First-principles data

oxygen vacancy near the Al2O3/GaN(0001) interface (1.1 Å into the amorphous Al2O3 from interface 1, the Ga face, (0001), of GaN against Al2O3, total charge +1, reaction: H in the O vacancy → the vacancy + H on a nearby anion) was studied in HISS + transition-state theory with a kT/h prefactor (remark: one path at one site in one model; not checked against measurements), where its log10 of the zero-point-energy-corrected forward reaction frequency in Hz (s⁻¹) at 125 °C equals -13.9, its log10 of the zero-point-energy-corrected forward reaction frequency in Hz (s⁻¹) at 400 °C equals -2.7, its log10 k_−1 (k_−1 in s⁻¹, reverse step, ZPE-corrected) at 125 °C equals 5.7 and its log10 k_−1 (k_−1 in s⁻¹, reverse step, ZPE-corrected) at 400 °C equals 8.9.

Within HSE06 on r²SCAN geometries, an O atom (neighbours Ga at 1.86 Å (which has 5 O), Zn at 1.92 Å (4 O), Zn at 1.95 Å (3 O); 5.43 Å from the defect) at an O vacancy holding one H (charge 0; as H on metal; the missing O was bonded to 2 Ga and 2 Zn; nearest metals Zn at 1.9 Å, Zn at 2.0 Å, Ga at 2.4 Å, Ga at 2.4 Å and Zn at 3.1 Å) in amorphous Ga-Zn oxide (Ga:Zn = 1:1) (remark: a learned potential made the glass; this form is never the stable one in HSE06) is found to have a site-projected s spin magnetisation (PAW sphere) of 0.006 electrons and a p spin population ρ_p inside the atom's PAW sphere of 0.047 electrons.

Within DFT-r2SCAN, wurtzite Al0.67Sc0.33N containing 16.7 at.% yttrium relative to total cations ((0001) film, ε_xx = ε_yy = -3%, single SQS cell (Al24Sc16Y8N48), single ferroelectric domain) (remark: the same calculation in r2SCAN+rVV10 missed its lab check) is found to have a piezoelectric charge constant d33,f of a clamped film, perpendicular to the film plane of 8.67 pm/V.

Within r²SCAN+rVV10, the reaction Si-Si + HCl → Si-Cl + H-Si of one molecule with one Si-Si bond in Si40C44H60 model of a-SiC:H at 42 at% H (attack at Si bearing 2 C and 2 Si, leaving Si bearing 3 C and 1 Si at 103°, 112° and 117° to the reacting bond, one 2.28 Å bond chosen for low transition-state energy) (remark: this method missed its lab check on reaction energies; the glass is a bond-switching model; other bonds change too) is found to have a Gibbs energy of reaction Δ_rG (25 °C, all partial pressures 1 bar) of 1.39 eV, a Gibbs energy of reaction Δ_rG (400 °C, all partial pressures 1 bar) of 1.96 eV and a Gibbs energy of reaction Δ_rG (900 °C, all partial pressures 1 bar) of 2.69 eV.

the gas-phase reaction Cu(acac)(PH3) → Cu(acac) + PH3 (acac: acetylacetonato) was studied in PBE0-D3(BJ), where its reactant Cu-P distance to the leaving group equals 2.109 Å, its cumulative Wiberg-Mayer bond order of the leaving ligand to the remaining fragment equals 0.53, its inverse compliance constant of the breaking bond equals 170 N/m, its q_Bader(LG), reactant (LG = leaving group) equals 0.15 e and its bond snapping energy (electronic, unrelaxed fragments) equals 165 kJ/mol.

Within rev-vdW-DF2, an adatom of Ag on free-standing monolayer h-BN (remark: not checked against measurements) is found to have a binding energy of the free neutral atom to the sheet (positive if bound) of 0.19 eV.

Within HSE06 on r²SCAN+rVV10 geometries, magnesium and vanadium co-doped zinc blende AlN, 33.3 at.% Mg and 16.7 at.% V on the cation sublattice (relaxed lattice parameters and positions (zero stress), one Al24Mg16V8N48 SQS, no configurational averaging) (remark: this method missed its lab check) is found to have a calculated band gap E_g (counting any defect levels) of 0.82 eV.

Within rev-vdW-DF2//r²SCAN+rVV10, the etch reaction HfF4(s) + PEt3(g) → HfF4(PEt3)(g) of bulk HfF4 [C2/c] (remark: only r2SCAN+rVV10 has a lab check's verdict) is found to have an overall reaction energy, normalised to the number of atoms removed of 1.07 eV.

Within ωB97X-D3(BJ), the gas-phase reaction MoCp2 + Si(NH2)4 → MoH(NHSi(NH2)3)Cp2 (second reactant: a molecular model of an amino group; surface modeled: silicon nitride) is found to have an entropy of activation at 298 K and 1 bar (singlet pathway, from separated reactants) of -193.4 J/(mol K) and a ΔE_ZPE (singlet TS minus separated reactants) of -0.7 kJ/mol.

Within scalar-relativistic r²SCAN, a single gas-phase pair of neutral He and Pt atoms (lowest state found, impact parameter b = 0, vs. E_cm) (remark: not checked against measurements) is found to have a r_min at 300 eV of 0.4754 Å, a r_min at 1000 eV of 0.3029 Å and a r_min at 3000 eV of 0.1854 Å.

the reaction IrCl(CO)3(g) + Al(CH3)2Cl(g) + 1/2 H2(g) → Ir(s) + Al(CH3)Cl2(g) + 3 CO(g) + CH4(g) was studied in r²SCAN+rVV10//rev-vdW-DF2 (remark: this method missed its lab check, putting depositions too far uphill), where its reaction energy without zero-point or thermal corrections equals 0.25 eV, its ΔG at 200 °C with each gas at 1 bar equals -1.34 eV, its ΔG at 300 °C with each gas at 1 bar equals -1.65 eV and its ΔG at 400 °C with each gas at 1 bar equals -1.96 eV.

Within DFT (LDA), polar o-Hf0.5Zr0.5O2 with 12.5% of the cations replaced by Dy and 3.12% of the O sites left vacant as compensation (mechanically free, single Hf14Zr14Dy4O62 SQS, monodomain, long axis as 1, polarization as 3, sign of P taken from the fluorite reference) (remark: not checked against measurements; functionals disagree widely) is found to have a piezoelectric tensor element e33 of -0.83 C/m2.

gaseous InBr3(thf) (name: tribromo(tetrahydrofuran)indium) was studied in binary-encounter-Bethe (BEB) theory on Hartree-Fock orbitals with an ωB97M-V threshold (remark: not checked against measurements), where its electron-impact total ionization cross section (TICS) at 100 eV equals 25.0 Å², its electron-impact total ionization cross section (TICS) at 200 eV equals 19.7 Å², its electron-impact total ionization cross section (TICS) at 500 eV equals 11.6 Å² and its electron-impact total ionization cross section (TICS) at 1000 eV equals 7.05 Å².

Within rev-vdW-DF2, Pd5B2 [C2/c] (remark: not checked against measurements; counts from a falsely ferromagnetic state of an element) is found to have a free energy of formation at 200 °C from harmonic phonons of -0.282 eV/atom, a free energy of formation at 300 °C from harmonic phonons of -0.285 eV/atom and a free energy of formation at 400 °C from harmonic phonons of -0.289 eV/atom.

gaseous MoBr(CO)2⁻ (triplet, anion of: bromodicarbonylmolybdenum) was studied in ωB97M-V//ωB97X-D3(BJ) (remark: the singlet is spin-contaminated, so the true gap may differ much), where its ΔE_elec(singlet − triplet) equals 0.18 eV.

wurtzite GaN containing 16.7 at.% boron relative to total cations ((0001) film, -1% biaxial strain, one Ga40B8N48 SQS) was studied in DFT-r2SCAN (remark: not checked against measurements), where its static dielectric tensor component ε_11 = ε_22 at constant strain (3 ∥ c) equals 9.64 and its ε_zz (static, z ∥ c) at constant strain equals 11.58.

Within r²SCAN-D4//ωB97X-D3(BJ), the gas-phase dissociative electron attachment e⁻ + ZrCpMe3 → ZrCpMe2⁻ + CH3 (remark: not checked against measurements; a ground state's spin is unsure) is found to have a thermodynamic energy threshold E_thr at 0 K of 2.64 eV.

Cd_Au at the (111) intrinsic stacking fault in gold [#225] (with respect to the same site in the bulk) was studied in RPBE on rescaled r²SCAN geometries (VASP) (remark: not checked against measurements), where its site energy at 1.2 Å from the fault center (hexagonal stacking) equals -0.038 eV and its site energy ΔE in a cubic (ABC) stacking environment, 3.6 Å from the central plane of the planar defect equals -0.018 eV.

The reaction SiH2Cl2(g) → SiHCl2* + H* (dissociative adsorption) at the two atoms of one dimer (bare Ge and bare Ge) on clean germanium-terminated silicon (001) surface, 2×1 (slab model with a 2.36 nm² lateral cell) was studied in transition-state theory on HSE06-D3(BJ)//r²SCAN+rVV10 (remark: r2SCAN+rVV10 missed its lab check on barriers), where its log k (base 10, s⁻¹) referenced to the adsorbed state, T = 800 °C equals 9.2 and its log k (base 10, s⁻¹) referenced to the adsorbed state, T = 1000 °C equals 9.6.

Within CCSD(T) with measured sublimation enthalpies, the reaction Rh(CH2CHCH2)(CO)2(g) + 3/2 N2H4(g) → Rh(s) + 3 HCN(g) + 2 CO(g) + 4 H2(g) is found to have a ΔH_r at 298 K of 2.32 eV.

Within HSE06 on r²SCAN geometries, a Ga atom (neighbours O at 1.84, 1.84, 1.86 and 1.90 Å; nearest metal Ga at 3.16 Å; 4.13 Å from the defect) at an O vacancy (charge +1; the missing O was bonded to 4 Ga; nearest metals Ga at 1.7 Å, Ga at 2.1 Å, Ga at 2.2 Å, Ga at 2.3 Å and Ga at 3.3 Å) in a-Ga2O3 (remark: not checked against measurements; a learned potential made the glass; this method's Ga and In couplings were 30 to 70% too small in two measured radicals; the isotropic part lacks core polarization; this form is never the stable one in HSE06) is found to have an isotropic hyperfine coupling a_iso of gallium-69 of 104 MHz, a smallest-magnitude principal value of the ⁶⁹Ga hyperfine tensor of 100 MHz, a principal ⁶⁹Ga hyperfine coupling constant of intermediate magnitude of 100 MHz and a gallium-69 principal hyperfine parameter A of largest magnitude of 111 MHz.

An O atom (bonded to 3 In at 2.04 to 2.17 Å) in non-crystalline In–Ga–Zn oxide with [In]:[Ga]:[Zn] = 4:1:1 (quenched structure 3, no defects) was studied in HSE06 on r²SCAN geometries (remark: such values missed their lab check; a learned potential made the glass; the sign means little, as η is near 1), where its oxygen-17 quadrupolar coupling C_Q equals -4.38 MHz.

O_i-O_i in monoclinic hafnium(IV) oxide (charge -1, spin 1/2, about C1 symmetry, nucleus: Hf with 7 O at 2.05 to 2.25 Å, 3.02 Å from the atom with the most spin) was studied in DFT-HSE06 (remark: this charge is never the stable one; the isotropic part lacks core polarization), where its ¹⁷⁷Hf principal hyperfine coupling constant (smallest in magnitude) equals -10.7 MHz, its ¹⁷⁷Hf principal hyperfine coupling constant (middle by magnitude) equals -11.3 MHz and its hafnium-177 hyperfine interaction tensor eigenvalue farthest from zero equals -12.2 MHz.

An O atom (bonded to 4 Zn at 1.98 to 2.14 Å) in amorphous In-Ga-Zn oxide (In:Ga:Zn = 1:1:4) (defect-free, quenched sample 3) was studied in HSE06 on r²SCAN geometries (remark: such values missed their lab check; a learned potential made the glass), where its oxygen-17 quadrupolar coupling C_Q equals -3.65 MHz.

The reaction Si-CH3 + H2 → Si-H + CH4 of one molecule with one Si-CH3 bond in a-SiCN:H (39 at.% H, Si36N22C28H54) (single typical site: bond length 1.87 Å, Si under attack with 1 H and 3 C neighbors, departing C with 3 H and 1 Si neighbors at 105°, 113° and 114° to the bond) was studied in r²SCAN+rVV10 (remark: barely checked against measurements; the glass is a bond-switching model; other bonds change too; probably about 0.2 eV too low, to judge by coupled cluster on molecules), where its transition-state energy relative to the gas-phase molecule and pristine glass equals 2.70 eV and its barrier to reaction from the molecule's energetically most favourable state beside the bond equals 2.83 eV.

Within HSE06 on r²SCAN geometries, the I2 stacking fault on (0001) in GaN [P63mc] (under 3% tensile strain along the plane's normal, counting the work against that constant stress, repeated every 48 Å) (remark: not checked against measurements) is found to have a calculated bandgap narrowing of 0.047 eV, a ΔE_v relative to the perfect crystal of 0.022 eV, a CBM shift relative to the perfect crystal of -0.025 eV and a calculated band gap of the unfaulted crystal of 2.864 eV.

Within HSE06 on r²SCAN geometries, an O atom (bonded to 1 In and 3 Zn; 3.80 Å from the defect) at an O vacancy holding one H (charge +1; as H on metal; the missing O was bonded to 2 In and 1 Zn; nearest metals In at 1.8 Å, Zn at 1.9 Å, In at 2.1 Å, In at 3.3 Å and Zn at 3.4 Å) in amorphous In-Ga-Zn oxide (In:Ga:Zn = 3:1:1) (remark: such values missed their lab check; a learned potential made the glass; includes a lasting rearrangement of the glass; the sign means little, as η is near 1) is found to have an oxygen-17 quadrupolar coupling C_Q of 2.72 MHz.

Within LAK with a full core hole on r²SCAN geometries, an O atom (neighbours Zn at 1.90 Å (which has 5 O), In at 2.02 Å (5 O), In at 2.14 Å (6 O)) in non-crystalline In–Ga–Zn oxide with [In]:[Ga]:[Zn] = 5:1:3 (defect-free quenched configuration #4, spectral broadening 1 eV, measured ZnO peak used as the energy calibration standard) (remark: such values missed their lab check; a learned potential made the glass) is found to have an oxygen K-edge XAS onset (0.25 Mb cross-section threshold) of 530.92 eV, an O K-edge XAS centroid (528–548 eV) of 538.65 eV, a position of the 1st of 4 absorption peaks at the O K edge of 532.2 eV, a position of the 2nd of 4 oxygen K-edge absorption peaks of 534.3 eV, a photon energy at the 3rd of 4 O K-edge absorption maxima of 537.0 eV and an O K-edge XANES peak energy (peak 4 of 4) of 545.1 eV.

A Ga atom (neighbours O at 1.83, 1.83, 1.84 and 1.89 Å; nearest metal Zn at 2.94 Å; 2.18 Å from the defect) at an O vacancy (charge +2; the missing O was bonded to 3 In and 1 Ga; nearest metals Ga at 2.2 Å, In at 2.2 Å, In at 2.3 Å, In at 2.6 Å and Ga at 3.4 Å) in a-InGaZnO4 was studied in LAK on r²SCAN geometries (remark: such values missed their lab check; a learned potential made the glass; the sign means little, as η is near 1), where its gallium-71 quadrupolar coupling C_Q equals -20.3 MHz and its asymmetry parameter η of the electric field gradient tensor equals 0.95.

Ag at an Ti site in a-Ti47N33O20 (average over sites) was studied in DFT-r2SCAN (remark: not checked against measurements; a learned potential made the glass; some hops don't start from their lowest state; only 2 sites gave a value; sites were chosen for an easy hop of the host's atom), where its migration barrier into a neighboring Ti vacancy equals 0.32 eV.

Lu1 Ni1 P1 [#194] (at the r2SCAN equilibrium geometry) was studied in DFT-PBEsol, where its average carrier speed at the Fermi level equals 4.92 ×10⁵ m/s.

Within harmonic transition-state theory on rev-vdW-DF2, the reaction SiH2Br2* → SiH2Br* + Br* on Si-terminated NbSi2(10-12) (remark: this method missed its lab check on barriers; it probably has a faster way to split) is found to have a base-10 logarithm of the forward reaction rate constant in s⁻¹ at 200 °C of 11.1, a base-10 logarithm of the forward reaction rate constant in s⁻¹ at 300 °C of 11.4, a base-10 logarithm of the forward reaction rate constant in s⁻¹ at 400 °C of 11.6, a log10 of the site-normalized backward rate constant in s⁻¹ at unit coverages, 300 °C of 4.3 and a log10 of the reactive sticking coefficient at 300 °C of 0.0.